Calculations on aqueous [Pd(NO3)2(H2O)2] (square planar, singlet, ligand bound by 2 O; ligand, in any protonation state: nitrate) with B3LYP-D4/C-PCM with no outer waters yield a O-H bond length of the most positive H of 0.975 Å, a zero-point energy of 220.7 kJ/mol and a coordination number of Pd of 4.

With B3LYP-D4/C-PCM with no outer waters, we obtain for [TeO(C3H2O4)(OH)4]2- (solvent: water) (octahedral, singlet, ligand bound by 1 carboxyl O; ligand, in any protonation state: malonate) a O-H bond length of the most positive H of 0.975 Å, a zero-point energy of 291.0 kJ/mol and a coordination number of Te of 6.

Calculations on the aqueous species Pt(C3H4N2)2(H2O)2²⁺ (square planar, singlet, ligand bound by 2 ring N, protonated at ring N ×2; ligand, in any protonation state: imidazole) with B3LYP-D4/C-PCM with no outer waters yield a O-H bond length of the most positive H of 0.974 Å, a zero-point energy of 523.8 kJ/mol and a coordination number of Pt of 4.

Calculations on the triply charged cation [Ce(C2H6O2)(H2O)6]³⁺ in water (distorted square antiprismatic, doublet, ligand bound by 2 alcohol OH, protonated at coordinated alcohol O ×2; ligand, in any protonation state: ethylene glycol) with B3LYP-D4/C-PCM with no outer waters yield a O-H bond length of the most positive H of 0.971 Å, a zero-point energy of 599.7 kJ/mol and a coordination number of Ce of 8.

Calculations on aqueous [PtBr(H2O)3]⁺ (square planar, singlet) with B3LYP-D4/C-PCM with no outer waters yield a O-H bond length of the most positive H of 0.976 Å, a zero-point energy of 205.9 kJ/mol and a coordination number of Pt of 4.

Calculations on [Cr(H2PO4)2(H2O)4]⁺ dissolved in water (octahedral, quartet, ligand bound by 2 phosphoryl O, protonated at phosphoryl O ×4; ligand, in any protonation state: phosphate) with B3LYP-D4/C-PCM with no outer waters yield a O-H bond length of the most positive H of 0.973 Å, a zero-point energy of 474.8 kJ/mol and a coordination number of Cr of 6.

With B3LYP-D4/C-PCM with no outer waters, we obtain for Cu(H2P2O7)(H2O)2⁻ (aq) (distorted T-shaped, singlet, ligand bound by 1 phosphoryl O, protonated at phosphoryl O ×2; ligand, in any protonation state: pyrophosphate) a O-H bond length of the most positive H of 0.971 Å, a zero-point energy of 265.8 kJ/mol and a coordination number of Cu of 3.

Calculations on the aqueous [RuO2(C4H4O6)(H2O)] complex (trigonal bipyramidal, triplet, ligand bound by 1 alcohol O and 1 carboxyl O, protonated at alcohol O and carboxyl O; ligand, in any protonation state: L-tartrate) with B3LYP-D4/C-PCM with no outer waters yield a O-H bond length of the most positive H of 0.975 Å, a zero-point energy of 326.1 kJ/mol and a coordination number of Ru of 5.

Calculations on [Hf(C2O4)2(OH)2(H2O)]2- (solvent: water) (pentagonal bipyramidal, singlet, ligand bound by 4 carboxyl O; ligand, in any protonation state: oxalate) with B3LYP-D4/C-PCM with no outer waters yield a O-H bond length of the most positive H of 0.972 Å, a zero-point energy of 262.6 kJ/mol and a coordination number of Hf of 7.

With B3LYP-D4/C-PCM with no outer waters, we obtain for aqueous [Zr(C6H5O3)(OH)(H2O)4]²⁺ (pentagonal bipyramidal, singlet, ligand bound by 1 carbonyl O and 1 phenolic O; ligand, in any protonation state: maltolate) a O-H bond length of the most positive H of 0.972 Å, a zero-point energy of 557.3 kJ/mol and a coordination number of Zr of 7.

Calculations on the aqueous [Ce(C2H5O7P2)(H2O)6] complex (dodecahedral, doublet, ligand bound by 2 phosphoryl O, protonated at alcohol O and phosphoryl O; ligand, in any protonation state: 1-hydroxyethane-1,1-diphosphonate) with B3LYP-D4/C-PCM with no outer waters yield a O-H bond length of the most positive H of 0.970 Å, a zero-point energy of 629.6 kJ/mol and a coordination number of Ce of 8.

Calculations on the aqueous [Cu(C2H4NO2)(H2O)] complex (distorted T-shaped, singlet, ligand bound by 1 O on N and 1 carbonyl O, protonated at amide N; ligand, in any protonation state: acetohydroxamate) with B3LYP-D4/C-PCM with no outer waters yield a O-H bond length of the most positive H of 0.972 Å, a zero-point energy of 240.9 kJ/mol and a coordination number of Cu of 3.

With B3LYP-D4/C-PCM with no outer waters, we obtain for the aqueous [GeCl(OH)(H2O)2] complex (disphenoidal, singlet) a O-H bond length of the most positive H of 0.972 Å, a zero-point energy of 159.7 kJ/mol and a coordination number of Ge of 4.

Calculations on the aqueous [Pt(C5H7O2)(OH)3(H2O)2] complex (octahedral, singlet, ligand bound by 1 C; ligand, in any protonation state: acetylacetonate) with B3LYP-D4/C-PCM with no outer waters yield a O-H bond length of the most positive H of 0.974 Å, a zero-point energy of 533.9 kJ/mol and a coordination number of Pt of 6.

With B3LYP-D4/C-PCM with no outer waters, we obtain for [Sc(H2PO4)2(H2O)4]⁺ dissolved in water (octahedral, singlet, ligand bound by 2 phosphoryl O, protonated at phosphoryl O ×4; ligand, in any protonation state: phosphate) a O-H bond length of the most positive H of 0.972 Å, a zero-point energy of 455.4 kJ/mol and a coordination number of Sc of 6.

With B3LYP-D4/C-PCM with no outer waters, we obtain for Ge(C2H2O3)(OH)3⁻ (aq) (trigonal bipyramidal, singlet, ligand bound by 1 alcohol O and 1 carboxyl O; ligand, in any protonation state: glycolate) a O-H bond length of the most positive H of 0.969 Å, a zero-point energy of 226.0 kJ/mol and a coordination number of Ge of 5.

With B3LYP-D4/C-PCM with no outer waters, we obtain for CuI2(H2O)⁻ (aq) (distorted trigonal planar, singlet) a O-H bond length of the most positive H of 0.971 Å, a zero-point energy of 64.1 kJ/mol and a coordination number of Cu of 3.

Calculations on the aqueous species Fe(NH2OH)2(H2O)4²⁺ (octahedral, quintet, ligand bound by 1 O on N and 1 amine N, protonated at O on N and amine N; ligand, in any protonation state: hydroxylamine) with B3LYP-D4/C-PCM with no outer waters yield a O-H bond length of the most positive H of 0.971 Å, a zero-point energy of 482.4 kJ/mol and a coordination number of Fe of 6.

With B3LYP-D4/C-PCM with no outer waters, we obtain for aqueous [Hf(C2H3O2)(OH)2(H2O)4]⁺ (distorted dodecahedral, singlet, ligand bound by 2 carboxyl O; ligand, in any protonation state: acetate) a O-H bond length of the most positive H of 0.971 Å, a zero-point energy of 460.0 kJ/mol and a coordination number of Hf of 8.

Calculations on the aqueous species Ce(H3SiO4)(OH)(H2O)6²⁺ (square antiprismatic, singlet, ligand bound by 1 O, protonated at O ×3; ligand, in any protonation state: silicate) with B3LYP-D4/C-PCM with no outer waters yield a O-H bond length of the most positive H of 0.971 Å, a zero-point energy of 535.3 kJ/mol and a coordination number of Ce of 8.

Calculations on aqueous [In(C5H7O2)2(H2O)2]⁺ (octahedral, singlet, ligand bound by 4 carbonyl O; ligand, in any protonation state: acetylacetonate) with B3LYP-D4/C-PCM with no outer waters yield a O-H bond length of the most positive H of 0.973 Å, a zero-point energy of 714.4 kJ/mol and a coordination number of In of 6.

With B3LYP-D4/C-PCM with no outer waters, we obtain for aqueous [MoO2(C2HO4)2(H2O)] (distorted octahedral, singlet, ligand bound by 3 carboxyl O, protonated at carboxyl O ×2; ligand, in any protonation state: oxalate) a O-H bond length of the most positive H of 0.981 Å, a zero-point energy of 284.4 kJ/mol and a coordination number of Mo of 6.

With B3LYP-D4/C-PCM with no outer waters, we obtain for the triply charged cation [Ga(C3H4N2)3(H2O)3]³⁺ in water (octahedral, singlet, ligand bound by 3 ring N, protonated at ring N ×3; ligand, in any protonation state: imidazole) a O-H bond length of the most positive H of 0.973 Å, a zero-point energy of 782.1 kJ/mol and a coordination number of Ga of 6.

Calculations on [Ru(SO4)2(H2O)4]2- (solvent: water) (octahedral, singlet, ligand bound by 2 sulfuryl O; ligand, in any protonation state: sulfate) with B3LYP-D4/C-PCM with no outer waters yield a O-H bond length of the most positive H of 0.970 Å, a zero-point energy of 361.3 kJ/mol and a coordination number of Ru of 6.

Calculations on the aqueous [Te(HO2)2(OH)2(H2O)] complex (distorted square pyramidal, singlet, ligand bound by 2 O, protonated at O ×2; ligand, in any protonation state: peroxide) with B3LYP-D4/C-PCM with no outer waters yield a O-H bond length of the most positive H of 0.976 Å, a zero-point energy of 217.4 kJ/mol and a coordination number of Te of 5.

Calculations on Zr(C2H4NO2)2(OH)3⁻ (aq) (pentagonal bipyramidal, singlet, ligand bound by 2 amine N and 2 carboxyl O; ligand, in any protonation state: glycinate) with B3LYP-D4/C-PCM with no outer waters yield a O-H bond length of the most positive H of 0.966 Å, a zero-point energy of 464.8 kJ/mol and a coordination number of Zr of 7.